Simulation summary

formula & case & theory & remark & Br 3d5/2 binding energy (referenced to the vacuum level of the adsorbate-free surface, calibrated to one measured line) [eV] \\
\hline
hydroxylated bixbyite In2O3(111) substrate with 3.4 × 10¹⁴ bridging OH groups/cm² & Br atom (bonded to In of the surface; accepting an H bond from O) of reacted HBr (split into Br (on In) and H (on O)), 0.56 nm⁻² coverage & PBEsol ΔSCF on r2SCAN+rVV10 geometries & its lab check passed, but had no case like this; other products may be lower & 73.05 \\